Computed values

[harmonic transition-state theory on RPBE//rev-vdW-DF2] elementary step CH3OH* ⟶ CH2OH* + H* on an Ir(211) surface precovered with hexafluoroacetylacetonate at 1.6 nm⁻², 1.82 nm² cell, hfac: hexafluoroacetylacetonate: log10 of the forward rate constant in s⁻¹ (200 °C) = 7.0, log10 of the forward rate constant in s⁻¹ (300 °C) = 7.9, log10 of the forward rate constant in s⁻¹ (400 °C) = 8.6, log10 of the backward rate constant in s⁻¹ (300 °C, per site at unit coverages) = 3.6
[transition-state theory on HSE06-D3(BJ)//r2SCAN+rVV10] Si0.5Ge0.5(100)-(2×1), with one Cl on each dimer atom, etch step (*Ge)SiCl3 + *Ge-Cl → *Ge + *Ge + SiCl4(g) (SiCl4 leaving, with a neighbour's Cl; once the site has reacted with 2 Cl2), at the Si that starts bonded to Cl at 2.07, Cl at 2.07, Cl at 2.08, Cl at 2.68 and Ge at 2.55 Å, whose 2.55 Å bond breaks, 1.22 nm² cell (remark: r2SCAN+rVV10 missed its lab check on barriers; includes the strain of a crowded layer; one random arrangement of the alloy): log10 of the rate constant of crossing the barrier in s⁻¹ (25 °C) = 7.3, log10 of the rate constant of crossing the barrier in s⁻¹ (250 °C) = 9.7, log10 of the rate constant of crossing the barrier in s⁻¹ (600 °C) = 11.0
[hybrid DFT (HSE06)] baddeleyite-type HfO2, defect pair of strontium substituting for hafnium and tantalum substituting for hafnium, charge 0, spin 1/2, about C1 symmetry, nucleus: Ta with 7 O at 1.86 to 2.23 Å, part of the defect, 3.87 Å from the atom with the most spin: net spin on the atom (in its Voronoi cell) = 0.000 electrons
[hybrid DFT (HSE06)] tetragonal SrTiO3 (I4/mcm, No. 140), nickel substituting for titanium, charge -1, spin 1/2, about C1 symmetry, nucleus: Ni with 6 O at 1.90 to 2.06 Å, part of the defect and with the most spin (remark: transition-metal guests' couplings missed their lab check; some of the distortion may be the host's own; the orbital term is left out, and may be large): axial ⁶¹Ni hyperfine coupling b (A∥ = a + 2b) = -72.1 MHz
[DFT (r2SCAN)] amorphous In-Ga-Zn-O (In:Ga:Zn = 2:3:1), Ga atom (bonded to 5 O; to 4 O without the defect; 2.77 Å from the defect) at an O vacancy holding two H (charge +2; as one H on metal and a hydroxyl; the missing O was bonded to 1 In and 2 Ga; nearest metals Ga at 1.9 Å, In at 1.9 Å, Ga at 3.1 Å, Ga at 3.2 Å and Ga at 3.6 Å) (remark: not checked against measurements; a learned potential made the glass; includes a lasting rearrangement of the glass; without the cell's charged background, about 0.2 eV higher per unit of positive charge; with the core hole its sign may differ): initial-state Ga 1s binding-energy shift (relative to its element's mean in the defect-free film) = -0.23 eV, initial-state Ga 1s binding-energy shift (relative to the same atom without the defect) = 0.05 eV
[BEEF-vdW on rescaled rev-vdW-DF2 geometries] inward migration of fluorine at the Si/Ti-terminated (210) surface of TiSi, axes b < c < a, the most weakly bound atom of an adsorbed layer of 5.1 F atoms/nm² (5 per cell), with the others left on the surface, from its most stable site on the surface to that up to 2.15 Å deep (remark: not checked against measurements): overall barrier (without zero-point energy) = 2.22 eV
[hybrid DFT (HSE06)] near-interfacial V_Si center in a SiO2-on-Si(111) stack, 0.7 Å into the Si from interface 2, at a site bonded to 1 O + 3 Si (remark: one site in one model): net spin moment (charge state -1) = 1 μB, shortest distance across the vacancy, O-Si (charge state -1) = 1.70 Å, largest Hirshfeld spin of one atom, on Si (charge state -1) = 0.30 μB
[a mean-field microkinetic model on RPBE//rev-vdW-DF2 (worse than guessing on published processes)] thermal ALD of TiSi2 films on a (021)-oriented, Si-terminated C49-TiSi2 substrate (axes a < c < b) by successive exposures to TiBr4 and Si2H6, doses: 10 Pa for 2 s then 100 Pa for 10 s, with 5 s purges (remark: this model missed its lab check; some by-products' volatility is assumed; no growth of TiSi2; that may be false, as this functional puts deposition too far uphill): net Si growth per cycle (300 °C) = 0.0071 atoms/nm², net Ti growth per cycle (300 °C) = 0.00 atoms/nm²